- Ge9Si5 (space group Imm2), P_Ge defect (site 1 of 9), 1 in 18: hybrid DFT (HSE06) (remark: doubtful: it includes the strain energy of another functional's geometry) substitution energy 0.7 eV
- CaPdBN (space group P4/nmm), (100) surface, 9.3 Å film: r2SCAN+SOC ionization potential 3.1 eV
- Bi2O2Te (space group I4/mmm), P substituting for Te, 1 in 5: DFT (PBEsol) density of states within about 0.4 eV of the Fermi level 0.190 states/eV per atom
- Cr2W3VB4 (space group C2): v2-sregTM density of states within about 0.4 eV of the Fermi level 0.532 states/eV per atom
- ordered Zr0.5Ti0.5Ge0.5Si1.5 (space group C2221), V_Si[0] defect (14-fold site), 36-atom cell, from the pure elements: DFT (r2SCAN) defect formation energy 2.1 eV
- ordered In0.25Ga0.75Se0.875S0.125 (space group Cm), freestanding sheet, 1 layer: PBEsol+D3(BJ) calculated smallest direct gap 1.783 eV
- TiBr2I (space group Ama2): r2SCAN+D3(BJ) density of states within about 0.4 eV of the Fermi level 0.643 states/eV per atom, largest spin moment on one atom 0.136 μB
- α-uranium trioxide (space group P-3m1), H_i[0] defect, 36-atom cell: OFR2 net spin moment of the cell 1 μB, largest spin moment on one atom 0.182 μB
- Pd3Rh (100) surface (space group I4/mmm), 5.8 Å film: DFT (LDA) (remark: doubtful: it includes the strain energy of another functional's geometry) surface energy 2.4 J/m²
- Rb4Hg2O (space group C2/m): MACE-MPA-0 (machine-learned potential) (remark: doubtful: it relaxed to a cell whose proportions differ from the given one's by over 8%) energy of formation -0.6 eV per atom
- Os2CeSi2 (space group I4/mmm): DFT (PBEsol) density of states within about 0.2 eV of the Fermi level 1.048 states/eV per atom
- CaMg2La (space group Fm-3m), neutral Mg-on-Ca antisite, 32-atom cell: r2SCAN+SOC density of states within about 0.4 eV of the Fermi level 0.787 states/eV per atom
- Y2IrNi3 (space group R-3m), Au substituting for Ir, 1 in 4: BLYP density of states within about 0.4 eV of the Fermi level 0.778 states/eV per atom
- Y3Zn2Ga (space group P-3m1): PET-MAD-S 1.6 (machine-learned potential) bulk modulus 63 GPa
- AlFe2Ta (space group P4/mmm), Zn_Al defect, 1 in 8: hybrid DFT (HSE06) calculated gap between filled and empty levels 0.000 eV
- CuScCaS2Te (space group Cmcm): HSE12 calculated widest gap near the Fermi level 1.082 eV, calculated gap between filled and empty levels 1.082 eV
- La8AsSe4S3 (space group R-3m), Y substituting for La (next to 3 S and 3 Se), 1 in 16: optB88-vdW (remark: doubtful: it includes the strain energy of another functional's geometry) substitution energy 0.4 eV
- ordered GaP0.2Sb0.8 (space group I-4), Sb_P[0] defect, 40-atom cell: HSE12s calculated widest gap near the Fermi level 1.206 eV, calculated gap between filled and empty levels 1.206 eV
- L12 AuCu3 (space group Pm-3m), Mn substituting for Cu, 1 in 24: DFT (r2SCAN) density of states within about 0.4 eV of the Fermi level 0.301 states/eV per atom, spin polarisation near the Fermi level -5.12 %, net spin moment of the cell 4.394 μB, largest spin moment on one atom 4.174 μB
- Cd2HgZnTe4 (space group P-42m), Mn substituting for Zn, 1 in 4: SevenNet-0 (machine-learned potential) substitution energy 0.7 eV
- ordered MgBr0.5I1.5 (space group Pm), freestanding sheet, 3 layers: HSEsol calculated smallest direct gap 4.507 eV
- Cu4Pt5 (space group P1), Au_Cu defect (site 1 of 4), 1 in 16: hybrid DFT (HSE06) (remark: doubtful: it includes the strain energy of another functional's geometry) substitution energy 0.4 eV
- Pd2CoHf6 (010) surface (space group Amm2), 13.7 Å film: DFT (PBEsol) density of states within about 0.2 eV of the Fermi level 0.948 states/eV per atom
- AlGa2N2As (space group Pm), Al_Ga[0] defect (site 3 of 4), 24-atom cell, from the pure elements: DFT (r2SCAN) defect formation energy -1.1 eV